compound & space group & method & remark & formation energy [eV per atom] \\
\hline
InBPSb & R3m & optB86b-vdW & doubtful: it includes the strain energy of another functional's geometry & 0.2 \\
CsSbS₂ & No. 160 & RPA@r2SCAN & doubtful: it includes the strain energy of another functional's geometry & -0.8 \\
Mg₂Pb₄Se₅Te & No. 156 & HSE06 hybrid DFT & - & -0.7 \\
FeNi5 & P-62m & HSE06 hybrid DFT & - & -0.1 \\
Zr₃S₂Se₄ & No. 164 & HSE06+D3(BJ) & doubtful: it includes the strain energy of another functional's geometry & -1.6 \\
Cs₂AcLaSe₄ & No. 10 & PET-MAD-S 1.6 (machine-learned potential) & - & -2.1 \\
LaNi₂Si & No. 166 & rVV10 & - & -0.6 \\
RhCoP & No. 129 & r2SCAN+rVV10 & - & -0.6 \\
SnGe₂STe₂ & No. 156 & rSCAN & doubtful: it includes the strain energy of another functional's geometry & -0.1 \\
VMo & No. 129 & HSE06 hybrid DFT & - & -0.1 \\
HgSb₂Te₂Cl₂ & No. 12 & PBEsol+D3 & doubtful: it includes the strain energy of another functional's geometry & -0.4 \\
ordered CGe₀.₄Si₀.₆ & No. 160 & DFT-LDA & - & 0.5 \\
AgCu₂In & No. 40 & DFT (PBEsol) & - & 0.0 \\
TiMo₃C₂N₂ & No. 139 & r2SCAN+SOC & doubtful: it includes the strain energy of another functional's geometry & -0.4 \\
Tl₃OCl & No. 12 & DFT (PBEsol) & doubtful: it includes the strain energy of another functional's geometry & -0.6 \\
ordered AlP₀.₆Sb₀.₄ & No. 119 & PET-OMAD-S (machine-learned potential) & - & -0.3 \\